Calculated properties

tetragonal Bi₈NiZnRh₂ (space group I4/mmm) was studied in r²SCAN, where its mean atomic volume equals 25.5 Å³/atom.